PBEsol on HSE06 geometries predicts that the N-Al pair (N(O)–Al(Mg)) in MgO (charge +1, spin 1/2, about C2v symmetry, nucleus: Mg with 5 O at 2.05 to 2.13 Å and 1 N at 2.16 Å, 2.16 Å from the atom with the most spin, mean of 4 alike) has a C_Q(²⁵Mg) of 1.76 MHz and a Voronoi spin population of the atom of 0.013 electrons.

DD-PBE0 on HSE06 geometries gives As on Si's site next to Mg on Si's site in 4H-SiC (space group P63mc) (4H polytype, charge +1, spin 1, on the hexagonal site of Si and the quasi-cubic site of Si, about Cs symmetry, nucleus: Mg with 4 C at 2.07 to 2.13 Å, part of the defect, 2.13 Å from the atom with the most spin) a C_Q(²⁵Mg) of -10.6 MHz and a Voronoi spin population of the atom of 0.097 electrons.